First-principles data

Cu2Ca3 [P4/mbm, no. 127], Na replacing Ca (Na_Ca) (6-fold site), 1 in 18 by DFT-HSE06 => mean density of states in a window of roughly ±0.4 eV centred on E_F 0.547 states/eV per atom
CoCsS2 [Immm, no. 71] by DFT-PBEsol => mean density of states in a window of roughly ±0.4 eV centred on E_F 0.773 states/eV per atom, spin polarisation of the electronic states near the Fermi level -12.21 %, maximum site-projected spin moment 0.488 μB